Calculated properties

At the r2SCAN+rVV10 level, an m-HfO$_2$ ($\bar{1}$11) slab in vacuum (P21/c, 5 cation layers) (before adsorption) (remark: not checked against measurements; the k-mesh can miss a band edge) shows a depth of the bulk conduction band minimum below the mean vacuum level of the two faces of 2.73 eV. At the scalar-relativistic CCSD(T) level, an isolated neutral B–Ti atom pair (zero of energy at infinitely separated atoms, lowest electronic state obtained) (remark: not checked against measurements) shows an interaction energy at a separation of 0.1 Å of 8163.2 eV, an interaction energy at a separation of 0.125 Å of 5741.4 eV, an interaction energy at a separation of 0.15 Å of 4246.5 eV, an interaction energy at a separation of 0.2 Å of 2525.2 eV, an interaction energy at a separation of 0.25 Å of 1594.4 eV and an interaction energy at a separation of 0.3 Å of 1052.7 eV. At the RPBE ΔSCF on r2SCAN+rVV10 geometries level, a C atom (in CH3; bonded to 3 H, and to Ir of the surface) of the adsorbed product of the step InMe3 → InMe2* + Me* on pristine iridium (111) substrate (adsorbate coverage of 0.98 per nm²) (remark: not checked against measurements; the product may have lower forms) shows a C 1s core-level shift relative to C bonded to 3 H and In in gas-phase InMe3, with the work function of the adsorbate-free surface added of -1.08 eV. At the DD-PBE0 level, fluorine substituting for oxygen in amorphous indium gallium oxide with In:Ga = 2:1 (on a host O site, original nearest neighbours Ga (1.85 Å), Ga (1.87 Å) and In (2.30 Å)) (remark: a learned potential made the glass; not checked against measurements; one site in one model; may include the glass's own relaxation) shows a charge-state transition level (+/-) under the CBM of -0.95 eV.